Computed values

According to revTPSS, Pb substituting for Sn in BaB2SnO6 in R-3 (1 in 4) (remark: doubtful: it includes the strain energy of another functional's geometry) has a substitution energy of 2.80 eV.

At the HSE06 level, a Zn substitutional on Pt in orthorhombic HfPtSi in No. 62 (1-in-8 replacement) shows a substitution energy of 2.65 eV.

According to LDA, Br substituting for S (site 8 of 8) in HfZr2TiS8 in P1 (1 in 16) (remark: doubtful: it includes the strain energy of another functional's geometry) has a substitution energy of -0.22 eV.

According to LDA, an I substitutional on Br in rhombohedral cesium hexafluorobromate(V) in No. 166 (1-in-4 replacement) (remark: doubtful: it includes the strain energy of another functional's geometry) has a substitution energy of -2.90 eV.

At the r2SCAN level, a Sc substitutional on Zr in orthorhombic ZrTa₃C₄ in No. 47 (1-in-4 replacement) shows a substitution energy of -0.22 eV.

According to MS0, a Ga substitutional on Sn in cubic TaFe₂Sn in No. 225 (1-in-8 replacement) (remark: not the ground state; doubtful: it includes the strain energy of another functional's geometry) has a substitution energy of -0.13 eV.

At the PET-OMAD-S (machine-learned potential) level, Lu substituting for Sn in fluorite-type PtSn2 in Fm-3m (1 in 16) shows a substitution energy of -1.74 eV.

At the r2SCAN level, Sn substituting for Bi in Au4In7Bi in P-43m (1 in 4) (remark: doubtful) shows a substitution energy of -0.24 eV.

According to PBEsol, an Al substitutional on Zn in hexagonal Cr₄ZnC₂P in No. 187 (1-in-4 replacement) (remark: doubtful: the cells may be in different spin or electronic states, so their differences needn't come from the stated change) has a substitution energy of -0.61 eV.

At the r2SCAN level, a Lu substitutional on Hf in orthorhombic-II hafnium dioxide (1-in-8 replacement) (remark: doubtful: two programs disagree under PBEsol) shows a substitution energy of 2.47 eV.

According to mBEEF, a Ti substitutional on Hf in tetragonal MgHfBi in No. 139 (1-in-10 replacement) (remark: doubtful: it includes the strain energy of another functional's geometry) has a substitution energy of 0.04 eV.

According to LDA, a Ca substitutional on K (9-fold site) in trigonal KInBr₃ in No. 147 (1-in-8 replacement) (remark: doubtful: it includes the strain energy of another functional's geometry) has a substitution energy of -0.32 eV.

According to HSE06, a Gd substitutional on Ti in rocksalt titanium(III) nitride (1-in-16 replacement) has a substitution energy of 2.40 eV.

At the N12 level, Ca substituting for Y (8-fold site) in Y5Ge3 in P63/mcm (1 in 20) (remark: doubtful: it includes the strain energy of another functional's geometry) shows a substitution energy of 0.66 eV.

At the r2SCAN+SOC level, Ga substituting for Al (site 3 of 3) in HfNi4Al3 in P4/mmm (1 in 12) (remark: doubtful: it includes the strain energy of another functional's geometry) shows a substitution energy of 0.62 eV.

According to WC, a Br substitutional on S in hexagonal KLiS in No. 194 (1-in-8 replacement) (remark: doubtful: it includes the strain energy of another functional's geometry) has a substitution energy of 1.16 eV.

According to LDA, an In substitutional on Sn in orthorhombic SnGe₅Si₂ in No. 25 (1-in-4 replacement) (remark: doubtful: it includes the strain energy of another functional's geometry) has a substitution energy of 0.47 eV.

At the PBEsol level, a Te substitutional on Se (site 1 of 2) in monoclinic Pb₈S₅Se₃ in No. 10 (1-in-6 replacement) shows a substitution energy of 0.57 eV.

According to r2SCAN+rVV10, a Ca substitutional on Cd in tetragonal cadmium diarsenide in No. 98 (1-in-16 replacement) (remark: doubtful: it includes the strain energy of another functional's geometry) has a substitution energy of -1.75 eV.

At the SevenNet-l3i5 (machine-learned potential) level, N substituting for O (site 2 of 3) in Na3NpO4 in Fmmm (1 in 16) shows a substitution energy of 3.46 eV.

At the r2SCAN+SOC level, Zr substituting for Sc (site 2 of 3) in Y2Sc3AlN6 in C2 (1 in 12) shows a substitution energy of 0.02 eV.

According to HSE06, an In substitutional on vanadium in a sheet of HfVS₂Se₂ (1-in-6 replacement) has a substitution energy of 2.23 eV.

According to PET-OMat-S (machine-learned potential), Sn substituting for Zn (site 2 of 2) in MgZn3O4 in Cmmm (1 in 12) has a substitution energy of 2.24 eV.

According to PBEsol, Cl substituting for Br (site 2 of 2) in CaH2PbO2Br2 in Cm (1 in 8) has a substitution energy of -0.25 eV.